| Crystal | Symmetry | System | Method | Result | measured |
|---|---|---|---|---|---|
| ZrV<sub>15</sub>P<sub>64</sub> | No. 5 | - | r²SCAN | largest site-resolved magnetic moment 1.67 μB; μ<sub>0M</sub> 0.01 T | - |
| Zn<sub>3</sub>In<sub>2</sub>S<sub>6</sub> | No. 156 | - | r2SCAN+rVV10 | crystal density 4.38 g/cm3; formation energy with respect to competing phases 78 meV/atom; atomization energy per atom 3.43 eV per atom | Zn3In2S6 (hexagonal): density 4.23 g/cm³ |
| Y<sub>2</sub>C electride | No. 166 | - | r2SCAN+rVV10 | net magnetization 0.10 μB/atom | - |
| Er<sub>3</sub>Ni<sub>6</sub>Si<sub>2</sub>(110) slab | No. 229 | treated as non-magnetic | r²SCAN | surface energy σ 1.76 J/m² | - |
| CaZn15Si8O40 | P1 | - | r²SCAN | E<sub>form</sub> -1.92 eV per atom | - |
| Sr<sub>2</sub>NBr | No. 166 | - | HSE06 | calculated band-gap energy 2.91 eV | - |
| Ni<sub>2</sub>InSbO<sub>6</sub> | No. 146 | - | r2SCAN+U | net magnetization 0.00 μB/atom | - |
| Ca<sub>6</sub>PbO<sub>8</sub> | No. 225 | - | HSE06 | calculated minimum vertical gap between the valence and conduction bands 3.56 eV; crystal density 4.34 g/cm3; formation energy with respect to competing phases 14 meV/atom | - |